A pair made of Li substituting for Al and a missing N atom in AlN (charge 0, spin 1/2, about Cs symmetry, nucleus: N with 4 Al at 1.85 to 1.91 Å, 1.85 Å from the atom with the most spin, mean of 2 alike, the higher in isotropic coupling's size of 2 such) was studied in DD-PBE0 on HSE06 geometries, where its isotropic ¹⁴N hyperfine coupling a equals 6.32 MHz, its axial ¹⁴N hyperfine coupling b (A∥ = a + 2b) equals 1.58 MHz, its quadrupole coupling eQVzz/h of ¹⁴N equals 0.33 MHz and its net spin on the atom (in its Voronoi cell) equals 0.032 electrons.